First-principles data

MS-PBEl gives a (10-10) slab of Al3 Hf3 Ir2 Rh1 in P-62m (18.6 Å slab) a density of states within about 0.2 eV of the Fermi level of 0.607 states/eV per atom.

optB88-vdW gives a (100)-oriented film of Au1 Ga1 Ni2 (film thickness ~9 Å, plane indexed on the ordered lattice, Co replacing the outermost Ni atoms) a density of states within about 0.2 eV of the Fermi level of 0.985 states/eV per atom, a spin polarisation near the Fermi level of -50.87 % and a largest spin moment on one atom of 1.380 μB.

r2SCAN+rVV10 gives the (100) surface of NbNi2Al5 in I4/mmm (3.9 Å film) a density of states within about 0.2 eV of the Fermi level of 0.514 states/eV per atom.

HSE06 gives a (11-20) slab of Cu1 La1 Rh1 Zn1 in R3m (6.4 Å slab) a density of states within about 0.2 eV of the Fermi level of 0.374 states/eV per atom.

HSE06 predicts that the (110) surface of Ti5Te4 in I4/m (21.4 Å film) has a density of states within about 0.2 eV of the Fermi level of 0.539 states/eV per atom.

r2SCAN+rVV10 predicts that a (100) slab of Cr4 Mo1 in I4/m (9.7 Å slab) has a density of states within about 0.2 eV of the Fermi level of 0.855 states/eV per atom.

HSE06 predicts that the (100) surface of Hf5TiN5 in C2/m (14.1 Å film) has a density of states within about 0.2 eV of the Fermi level of 0.311 states/eV per atom.

PBEsol predicts that a (001) slab of Ni1 Si2 Zr1 in Cmcm (9.6 Å slab) has a density of states within about 0.2 eV of the Fermi level of 0.445 states/eV per atom.

r²SCAN predicts that a (0001) slab of Ag2 Au2 Mg3 in R-3m (20.1 Å slab) (remark: doubtful) has a density of states within about 0.2 eV of the Fermi level of 0.252 states/eV per atom.

r2SCAN+SOC gives a (110) slab of Ca1 Mg1 Y2 in P4/mmm (5.3 Å slab) a density of states within about 0.2 eV of the Fermi level of 1.093 states/eV per atom.

r²SCAN predicts that a (10-10) slab of Pt7 Rh2 in P-31m (4.1 Å slab) has a density of states within about 0.2 eV of the Fermi level of 2.327 states/eV per atom.

r²SCAN predicts that the (110) surface of Cu5P2 in Ibam (10.2 Å film) has a density of states within about 0.2 eV of the Fermi level of 0.377 states/eV per atom.